compound	system	functional	remark	result
amorphous In-Zn oxide (In:Zn = 5:1)	In atom (bonded to 5 O at 2.04 to 2.22 Å), defect-free, quenched sample 3	HSE06 on r2SCAN geometries	such values missed their lab check, which had only other elements; a learned potential made the glass	quadrupole coupling constant C_Q of ¹¹⁵In 256 MHz
amorphous In-Ga oxide (In:Ga = 3:1)	In atom (bonded to 5 O and 1 H; to 6 O without the defect; 1.95 Å from the defect) at an O vacancy holding two H (charge 0; as two H on metals; the missing O was bonded to 3 In and 1 Ga; nearest metals Ga at 2.1 Å, In at 2.2 Å, In at 2.2 Å, In at 2.3 Å and In at 3.6 Å)	r2SCAN	such values missed their lab check, which had only other elements; a learned potential made the glass	quadrupole coupling constant C_Q of ¹¹⁵In 92 MHz; asymmetry parameter η of the electric field gradient tensor 0.43
amorphous indium gallium zinc oxide with an atomic ratio of In:Ga:Zn = 2:1:3	In atom (bonded to 5 O; 3.56 Å from the defect) at an O vacancy with two H 3.6 and 3.9 Å away (charge +2; as one H on metal and a hydroxyl; the missing O was bonded to 1 In and 3 Zn; the metals nearest to the vacant site are Zn at 1.7 Å, Zn at 2.2 Å, Zn at 2.2 Å, In at 2.5 Å and Zn at 3.0 Å)	LAK on r2SCAN geometries	such values missed their lab check, which had only other elements; a learned potential made the glass	quadrupole coupling constant C_Q of ¹¹⁵In 177 MHz
amorphous indium gallium zinc oxide with an atomic ratio of In:Ga:Zn = 2:3:1	In atom (bonded to 5 O at 2.05 to 2.25 Å), defect-free, quenched sample 5	HSE06 on r2SCAN geometries	such values missed their lab check, which had only other elements; a learned potential made the glass; the sign means little, as η is near 1	quadrupole coupling constant C_Q of ¹¹⁵In 195 MHz
In-Ga-O in the amorphous phase (In:Ga at. ratio 2:1)	In atom (bonded to 6 O at 2.11 to 2.26 Å), defect-free, quenched sample 8	r2SCAN	such values missed their lab check, which had only other elements; a learned potential made the glass	quadrupole coupling constant C_Q of ¹¹⁵In 114 MHz; asymmetry parameter η of the electric field gradient tensor 0.43
In-Zn-O in the amorphous phase (In:Zn at. ratio 2:1)	In atom (bonded to 5 O; to 6 O without the defect; 3.81 Å from the defect) at an O vacancy holding one H (charge +1; as H on metal; the missing O was bonded to 2 In and 2 Zn; nearest metals Zn at 1.8 Å, Zn at 2.0 Å, In at 2.1 Å, In at 3.0 Å and In at 3.7 Å)	LAK on r2SCAN geometries	such values missed their lab check, which had only other elements; a learned potential made the glass; includes a lasting rearrangement of the glass	quadrupole coupling constant C_Q of ¹¹⁵In -199 MHz
amorphous InGaZnO4	In atom (bonded to 6 O; 3.70 Å from the defect) at an O vacancy holding one H (charge -1; as H on metal; the missing O was bonded to 2 In and 2 Zn; nearest metals Zn at 1.8 Å, Zn at 2.0 Å, In at 2.1 Å, In at 2.6 Å and Zn at 3.8 Å)	LAK on r2SCAN geometries	such values missed their lab check, which had only other elements; a learned potential made the glass; it may ionize in a larger cell; metals trap two of the electrons, and in HSE06 such forms are almost never as stable as charge +1	quadrupole coupling constant C_Q of ¹¹⁵In -94 MHz
amorphous In-Ga-Zn oxide (In:Ga:Zn = 3:2:1)	In atom (bonded to 6 O; 3.58 Å from the defect) at an O vacancy (charge +2; the missing O was bonded to 1 In, 2 Ga and 1 Zn; nearest metals Zn at 2.4 Å, Ga at 2.5 Å, In at 2.8 Å, Ga at 2.9 Å and Ga at 3.5 Å)	LAK on r2SCAN geometries	such values missed their lab check, which had only other elements; a learned potential made the glass	quadrupole coupling constant C_Q of ¹¹⁵In 201 MHz
amorphous indium gallium zinc oxide with an atomic ratio of In:Ga:Zn = 3:1:1	In atom (bonded to 5 O; 3.13 Å from the defect) at interstitial H (charge +1; as a hydroxyl; nearest metals Zn at 2.3 Å, Zn at 2.5 Å, In at 2.6 Å, In at 2.8 Å and In at 2.8 Å)	HSE06 on r2SCAN geometries	such values missed their lab check, which had only other elements; a learned potential made the glass; includes a lasting rearrangement of the glass	quadrupole coupling constant C_Q of ¹¹⁵In 298 MHz